[DFT-HSE06] SnTiO4 (space group Cm, monoclinic), Al_Sn, 2a position with (x, y, z) = (0.68, 0, 0.15) (remark: further charges may be stable): (1−/1+) CTL above the VBM = 0.53 eV, (1−/1+) CTL below the CBM = 3.14 eV
[r2SCAN+rVV10 with HSE06 band edges] SI2O6 (space group C2/c, monoclinic), C_O, Wyckoff site 8f, x = 0.02, y = 0.36, z = 0.15 (remark: further charges may be stable): PL band width W(300 K) for electron capture by the 0 state = 0.47 eV